* N2S3Cl2, As substituting for S (site 3 of 3) in a sheet, 1 in 15: DFT (r2SCAN) (remark: doubtful) ionization energy 5.8 eV
* Hg1 Se1 Te1 Zn1 in P3m1, No. 156, (11-20) surface plane, film thickness 4.3 Å: DFT (PBEsol) ionization energy 5.5 eV
* Ba1 Mn1 O6 W1 in P312, No. 149, (11-20) surface plane, film thickness 10.2 Å: DFT (PBEsol) ionization energy 5.3 eV
* Ga1 Ge1 Se1 in R-3m, No. 166, 2D slab, thickness 1 layer: DFT (LDA) ionization energy 5.0 eV
* As1 Ba2 Ga1 Sn1 in P2_1/m, No. 11, (010) surface plane, film thickness 9.2 Å: MS0 ionization energy 3.2 eV
* cubic BAs in F-43m, (110) surface, 11.8 Å film: LAK ionization energy 5.4 eV
* SrTa2O6 in P-31m, (10-11) surface, 10.4 Å film: HSEsol+SOC ionization energy 8.2 eV
* Ba1 Si1 Sr1 in Pnma, No. 62, (100) surface plane, film thickness 8.4 Å: hybrid DFT (HSE06) ionization energy 2.1 eV